Computed values

Compound	Space group	Theory	Basal-plane resistivity scaling figure of merit (ρ_0λ) [10⁻¹⁶ Ω m²]	ρλ product along [001] [10⁻¹⁶ Ω m²]
TaMo2	I4/mmm	DFT (PBEsol)	8.303	9.831